r²SCAN predicts that an O atom (bonded to 1 In, 1 Ga and 1 Zn; to 2 In, 1 Ga and 1 Zn without the defect; 2.78 Å from the defect) at interstitial H (charge -1; as a hydroxyl; nearest metals Zn at 2.4 Å, In at 2.5 Å, Zn at 2.5 Å, Zn at 2.9 Å and Ga at 3.1 Å) in low-density amorphous InGaZnO4 (4.75 g/cm³) (remark: such values missed their lab check; a learned potential made the glass; metals trap two of the electrons, and in HSE06 such forms are almost never as stable as charge +1) has a ¹⁷O C_Q of -5.29 MHz and a quadrupolar asymmetry of 0.68.